Computed values

compound; symmetry; case; method; remark; result
SrCu2; I41/amd; -; DFT-HSE06; without LO-TO splitting; highest Γ-point phonon frequency 174 1/cm
rhombohedral Hf2Mn3Ir; R-3m, rhombohedral; -1% biaxial strain in the (11-20) plane; DFT-r2SCAN; not the ground state; "unit-cell edge length a 5.111 Å; c-axis length 12.51 Å; mass density 12.48 g/cm3; average nearest-neighbour interatomic distance 2.696 Å; minimum distance from Mn to its nearest neighbors 2.550 Å; largest Mn–ligand distance in the first coordination shell 3.019 Å"